Computed values

Task: estimate the r2SCAN result for Ni<sub>2</sub>GeSi (111) [P2<sub>1</sub>/m] (no spin).
Answer: work function φ 4.7 eV

Q: What does HSE06 give for LuGaO<sub>3</sub> [P6<sub>3</sub>cm]?
A: The calculated E<sub>g</sub> (direct) is 4.60 eV, the mass per unit volume is 8.19 g cm⁻³ and the decomposition energy (negative if stable) is 14 meV/atom.
In experiments on LuGaO3 (phase not stated), the density is 8.8 g/cm³.

Q: What does HSE06 give for In<sub>2</sub>W<sub>3</sub>O<sub>12</sub> [Pbcn]?
A: The ΔH<sub>f</sub> is -2.0 eV/atom.

Task: estimate the r2SCAN result for OsPt<sub>15</sub>Si<sub>8</sub> [F-43m].
Answer: volume 15 Å³/atom